Simulation summary

According to HSE06 on r²SCAN geometries, an O atom (neighbours Ga at 1.81 Å (which has 3 O), Ga at 1.89 Å (4 O), In at 2.20 Å (5 O); 3.29 Å from the defect) at an O vacancy (charge +1; the missing O was bonded to 2 In and 1 Ga; nearest metals In at 1.8 Å, Ga at 2.0 Å, Zn at 3.0 Å, In at 3.1 Å and Ga at 3.4 Å) in amorphous InGaZnO4 of low density (4.75 g/cm³) (remark: a learned potential made the glass; this form is never the stable one in HSE06) has a s contribution to the local spin moment in the PAW sphere of 0.003 electrons and a np↑ − np↓ within the atomic PAW sphere of 0.059 electrons.